Relaxed structures from a DFT study of a vacancy of In next to a vacancy of O in In2O3 (Ia-3)

They can include metastable forms and reference structures, such as a clean host or a free molecule. Learned potentials proposed many of the starting structures, and made any amorphous part.

A periodic cell (In63O95, charge -1), relaxed in HSE06:
158
Lattice="0 -10.157 -10.157 0 -10.157 10.157 -10.157 0 10.157" pbc="T T T"
In -2.19 -10.154 -7.625
In -0.007 -7.617 -7.284
O -0.972 -11.578 -6.408
O -1.41 -8.813 -6.043
In -2.522 -12.355 -5.089
In -0.005 -10.151 -5.077
O -1.417 -13.89 -4.106
O -3.575 -8.828 -4.082
O -4.086 -11.604 -3.725
O -0.963 -6.502 -3.725
O -1.339 -11.131 -3.641
In -2.184 -5.06 -2.554
In -2.149 -15.275 -2.533
In -2.882 -10.147 -2.542
In -4.93 -12.87 -2.301
O -3.691 -14.321 -1.395
O -1.35 -9.196 -1.407
O -0.965 -3.674 -1.352
O -0.984 -13.797 -1.339
O -4.099 -8.763 -1.295
O -1.4 -16.592 -0.957
O -3.834 -11.528 -0.986
O -1.412 -6.429 -0.972
In -5.081 -15.234 0.022
In -2.541 -13.049 0.013
In -2.498 -7.944 0.028
In -0.008 -5.092 0.007
In -2.524 -2.875 -0.016
In -7.721 -12.429 0.071
In -4.956 -10.097 0.135
O -1.461 -11.487 0.93
O -3.656 -16.577 0.975
O -6.452 -8.824 0.967
O -3.647 -6.415 0.976
O -1.415 -1.356 0.98
O -6.071 -11.569 1.194
O -4.126 -13.803 1.338
O -4.098 -3.654 1.343
O -0.989 -18.91 1.366
O -1.361 -14.26 1.42
O -0.946 -8.744 1.351
O -6.423 -6.054 1.42
O -1.341 -4.115 1.422
O -8.821 -11.172 1.502
O -3.682 -9.142 1.494
In -0.007 -12.697 2.196
In -5.08 -7.581 2.213
In -0.021 -2.559 2.225
In -7.294 -10.137 2.522
In -2.867 -5.076 2.547
In -2.881 -15.243 2.554
In -2.153 -10.156 2.58
In -5.083 -12.698 2.873
In -5.072 -2.529 2.881
O -6.418 -14.258 3.645
O -3.757 -11.132 3.628
O -6.425 -4.116 3.646
O -4.106 -16.658 3.739
O -1.348 -16.21 3.667
O -0.996 -11.587 3.713
O -8.813 -9.182 3.66
O -6.054 -8.731 3.723
O -4.089 -6.5 3.739
O -1.33 -6.056 3.664
O -3.724 -0.96 3.675
O -9.194 -13.827 3.755
O -6.504 -11.501 4.037
O -3.661 -13.89 4.104
O -1.42 -8.822 4.116
O -8.739 -6.436 4.119
O -3.654 -3.733 4.102
In -5.079 -5.1 5.048
In -7.642 -2.877 5.045
In -5.09 -20.293 5.09
In -2.529 -17.432 5.092
In -10.134 -15.272 5.105
In -5.082 -15.243 5.086
In -7.62 -13.039 5.065
In -2.52 -12.355 5.086
In -5.077 -10.154 5.06
In -7.627 -7.966 5.077
In -2.507 -7.278 5.096
In -10.155 -5.075 5.083
O -1.41 -13.896 6.048
O -8.726 -11.492 6.03
O -3.67 -8.803 6.037
O -6.491 -6.441 6.043
O -6.51 -16.543 6.053
O -6.05 -13.79 6.409
O -4.129 -11.57 6.402
O -9.19 -8.739 6.427
O -6.034 -3.695 6.389
O -6.303 -19.319 6.482
O -3.734 -16.215 6.508
O -8.808 -14.247 6.501
O -1.381 -11.135 6.515
O -6.425 -9.192 6.485
O -0.985 -6.48 6.45
O -3.74 -6.034 6.501
O -8.792 -4.162 6.492
In -5.096 -17.8 7.274
In -10.153 -12.701 7.267
In -5.074 -7.606 7.265
In -7.263 -15.231 7.615
In -7.962 -10.159 7.61
In -2.894 -10.152 7.611
In -7.28 -5.081 7.594
In -10.088 -17.849 7.976
In -5.078 -12.689 7.955
In -10.155 -7.617 7.962
O -8.796 -16.155 8.733
O -3.729 -14.257 8.73
O -6.429 -11.122 8.729
O -1.379 -9.215 8.747
O -6.024 -16.654 8.825
O -9.186 -11.573 8.8
O -4.132 -8.716 8.808
O -6.051 -6.428 8.805
O -8.801 -6.044 8.751
O -9.163 -1.565 8.949
O -6.45 -3.561 9.125
O -6.485 -13.882 9.184
O -3.67 -11.498 9.181
O -8.737 -8.808 9.175
O -8.877 -18.845 9.399
In -7.624 -17.422 10.149
In -10.151 -15.241 10.15
In -5.084 -10.15 10.149
In -10.112 -0.029 10.111
In -5.069 -15.23 10.15
In -7.618 -12.351 10.151
In -10.148 -10.157 10.157
In -2.516 -7.975 10.158
In -7.627 -7.269 10.164
O -8.745 -13.876 11.109
O -6.503 -8.804 11.103
O -8.734 -3.815 11.182
O -9.196 -16.614 11.531
O -6.052 -11.572 11.491
O -9.191 -6.531 11.507
O -8.822 -11.133 11.567
O -3.742 -9.192 11.567
O -6.421 -6.037 11.568
In -5.076 -7.627 12.353
In -7.975 -15.237 12.692
In -7.271 -10.154 12.701
In -7.966 -5.129 12.741
In -10.119 -7.651 13.084
O -8.8 -9.213 13.8
O -9.203 -13.859 13.852
O -6.047 -8.739 13.861
O -6.471 -11.515 14.248
O -8.708 -6.441 14.28
In -10.112 -10.15 15.314
In -7.616 -8.043 15.351
O -8.889 -11.655 16.034
O -9.324 -8.563 16.436
In -10.081 -12.646 17.449
